compound & symmetry & case & functional & remark & result \\
\hline
Ca2CoPtN & P4/mmm & - & WC & doubtful: it includes the strain energy of another functional's geometry & enthalpy of formation -0.69 eV per atom \\
Co2PtPd & P4/mmm & - & DFT-PBEsol & - & frequency of the lowest Γ-point optical mode (negative values denote imaginary frequencies) 65.46 cm^-1 \\
Mo$_2$Si$_3$ & P$\bar{4}$c2 & - & DFT-r2SCAN & - & theoretical E$_g$ 0.00 eV \\
Rb$_2$Li$_2$HfTe$_4$ & C2/m & - & PET-OMat-S (machine-learned potential) & - & frequency of the lowest Γ-point optical mode (negative values denote imaginary frequencies) 31.70 cm^-1 \\
BaCuSO & Pmmm & - & DFT-PBEsol & - & theoretical E$_g$ 0.00 eV \\
NaLiZnTe$_2$ & P3m1 & - & DFT-r2SCAN & - & enthalpy of formation -0.93 eV per atom \\
Ge$_2$SiN$_4$ & I$\bar{4}$2d & uniaxial strain ε = +2% along [001] & DFT-PBEsol & - & median ħω of optical transitions 8.387 eV; E(ε) − E(0) 2.396 meV per atom; uniaxial stress (tension positive) 3.689 GPa \\
Hf$_4$AuCdC$_2$ & P$\bar{6}$m2 & - & MACE-MPA-0 (machine-learned potential) & - & frequency of the lowest Γ-point optical mode (negative values denote imaginary frequencies) 35.42 cm^-1 \\
MnCr$_2$SiSe$_6$ & R3 & (0001)-plane biaxial strain: -1% & DFT-PBEsol & - & net magnetic moment μ 0.93 μ_B/atom \\
xenon(II) fluoride & Fm$\bar{3}$m & - & r²SCAN+D3(BJ) & doubtful & average volume per atom 19.9 Å^3/atom \\
Sr$_2$IrPtO$_6$ & P$\bar{3}$m1 & - & WC & - & theoretical E$_g$ 0.00 eV \\
CsRbCd$_2$Bi$_2$ & P4mm & keeping the CsRbMg$_2$Bi$_2$ lattice & DFT-PBEsol & - & mean distance to the closest neighbouring atom 3.261 angstrom; average distance from the Cd site to its 4 nearest neighbors 3.032 angstrom \\